Simulation summary

r²SCAN predicts that Cu₃Mo₄Sc₂C₃ in #15 has a volume of 13 Å³ per atom.
r²SCAN predicts that Nd3O3(PO4) in C2/m has an electron density of states mass of 0.76 m_e, an effective density of conduction states at 300 K of 1.7e+19 per cm³, a distance to the next conduction band of 0.41 eV, a hole mass of 4.4 m_e, a hole density of states mass of 10 m_e and an effective density of valence states at 300 K of 7.9e+20 per cm³.
r2SCAN+rVV10 predicts that AmCs₂O₂Cl₄ in #12 has an energy above hull of 1 meV/atom, a cohesive energy of 3.85 eV/atom, a density of 4.45 g/cm³ and a formation energy with spin-orbit coupling of -2.227 eV/atom.
r2SCAN+rVV10 shifted to the HSE06 gap predicts that C₅H₂N₄ in #29 has a refractive index at 589 nm (along a) of 2.07, a refractive index at 589 nm (along b) of 2.03 and a refractive index at 589 nm (along c) of 1.70.
r²SCAN gives LaPtAlGe2 in I4mm an interband ε2 (0.5 eV) of 46, an interband ε2 (0.75 eV) of 22, an interband ε2 (1 eV) of 13, an interband ε2 (1.25 eV) of 20, an interband ε2 (1.5 eV) of 33 and an interband ε2 (2 eV) of 21.
r²SCAN predicts that Al₁₆Rh₇Zr₆ in #225 has a hydrostatic bulk modulus of 153 GPa.
r²SCAN predicts that calcium pyroniobate in #36 has a bulk modulus of 116 GPa.
r2SCAN+U gives FeRaO₂Br in #63 a sizes of spin moments (with spin-orbit coupling, Fe) of 3.86 μB and a sizes of spin moments (with spin-orbit coupling, O) of 0.29 μB.
r²SCAN predicts that YPt2Ga3 in P6/mmm has a formation energy of -0.9 eV per atom.
r2SCAN+rVV10 predicts that CH₃CoNa₃O₇P₂ in #11 has an elastic constant (C44) of 29.7 GPa, an elastic constant (C55) of 19.7 GPa, an elastic constant (C66) of 26.8 GPa, an elastic constant (C15) of 1.4 GPa, an elastic constant (C25) of 1.9 GPa and an elastic constant (C35) of 10.2 GPa.
r²SCAN predicts that Mn₂NbP₁₂ in #15 has a nearest neighbours (Mn–P) of 2.19 Å, a nearest neighbours (P–P) of 2.19 Å and a nearest neighbours (Nb–P) of 2.57 Å.
r²SCAN gives Pa₃Sc₃LiS₈ in #166 a sizes of spin moments (with spin-orbit coupling, Pa) of 0.91 μB and a net spin moment (with spin-orbit coupling) of 3.91 μB per formula unit.
r2SCAN + SOC predicts that CsH3As4O12 in P1 has a r2SCAN gap with the coupling of 3.83 eV.
r²SCAN predicts that Ca2CdN2 in I4/mmm has a calculated band gap of 0.3 eV.
r2SCAN+U+rVV10 predicts that UMnCl₆ in #163 has a sizes of spin moments (with spin-orbit coupling, Mn) of 4.48 μB, a sizes of spin moments (with spin-orbit coupling, U) of 1.76 μB and a net spin moment (with spin-orbit coupling) of 6.87 μB per formula unit.
r²SCAN gives CoFeHf₆ in #38 a formation energy of -0.1 eV per atom.
r²SCAN gives Al₂Sr₂GeO₇ in #4 a distance to the next valence band of 0.00 eV.
r²SCAN predicts that ordered Sr₀.₅Ca₀.₅Pt₄B in #191 has a states at the Fermi level per eV per atom of its element (Sr 4d) of 0.14, a states at the Fermi level per eV per atom of its element (Ca 3d) of 0.077, a states at the Fermi level per eV per atom of its element (Pt 5d) of 0.49 and a states at the Fermi level per eV per atom of its element (B 2p) of 0.18.
r²SCAN predicts that NpCe₂Li₃S₆ in #12 has an electron mass (at 11° from [101]) of 0.65 m_e, an electron mass (along b) of 0.72 m_e and an electron mass (at 7° from [10−1]) of 0.84 m_e.
r2SCAN+U shifted to the HSE06 gap gives UCaLi₂Cl₈ in #2 a refractive index at long wavelengths of 1.67, an electronic permittivity of 2.79, a refractive index at 589 nm of 1.70, a birefringence at long wavelengths of 0.051, a birefringence at 589 nm of 0.057 and a Abbe number of 37.
r²SCAN gives TiMnRuRh in F-43m a nearest neighbours (Mn–Ru) of 2.64 Å and a nearest neighbours (Ti–Rh) of 2.64 Å.
r2SCAN+rVV10 predicts that ordered Rb₁.₅K₀.₅AgSb in #6 has an electrons per atom (filled shells, Rb 4p) of 6.0, a band centre from the valence band top (filled shells, Rb 4p) of -11.87 eV, an electrons per atom (filled shells, K 3p) of 6.0, a band centre from the valence band top (filled shells, K 3p) of -14.68 eV, an electrons per atom (filled shells, Ag 4d) of 9.9 and a band centre from the valence band top (filled shells, Ag 4d) of -3.85 eV.
r²SCAN gives Sn₂VNb₃C₂ in #156 a mean Bader charge (Nb) of 1.28 e, a mean Bader charge (V) of 1.22 e, a mean Bader charge (Sn) of -0.65 e and a mean Bader charge (C) of -1.87 e.
r2SCAN+rVV10 predicts that ordered Cs₀.₅Rb₁.₅KSb in #156 has a hole mass (in the ab plane) of 2.8 m_e and a hole mass (along c) of 3.4 m_e.